{"formula": "AbbA AcB-stacked antiparallel heterobilayer of HfS₂ on GaS", "case": "stacking written from the bottom layer up, anion sites capitalized, lattice mismatch fully accommodated by strain", "xc": "rev-vdW-DF2", "remark": "not checked against measurements; sensitive to the choice of valence shells", "energy relative to AbbA BaC stacking [meV per unit cell]": 55.06, "interlayer spacing between the facing atomic planes [Å]": 3.602}
{"formula": "antiparallel bilayer of CdI2-type PbCl2 on InSe in AbbA CbA stacking", "case": "stacking written from the bottom layer up, anion sites capitalized, lattice mismatch fully accommodated by strain", "xc": "r2SCAN+rVV10", "remark": "not checked against measurements", "energy relative to AbbA BaC stacking [meV per unit cell]": 4.84, "interlayer spacing between the facing atomic planes [Å]": 2.993, "electrostatic potential step (vacuum above minus below) [mV]": 77.9, "interlayer shear mode of rigid layers [cm-1]": 13.6, "interlayer breathing mode of rigid layers [cm-1]": 23.3, "electron transfer from the lower layer to the upper [×10¹² cm⁻²]": -1.53}
{"formula": "an antiparallel bilayer of ZrSe2 on GaSe with its upper layer shifted 5/12 of the cell's long diagonal from AbbA AcB stacking", "case": "sites lettered from the bottom, anions in capitals, strained to a common lattice, AbbA BaC is at 1/3", "xc": "r2SCAN+rVV10", "remark": "not checked against measurements", "energy relative to AbbA BaC stacking [meV per unit cell]": 5.16, "interlayer spacing between the facing atomic planes [Å]": 3.307, "electrostatic potential step (vacuum above minus below) [mV]": -50.2}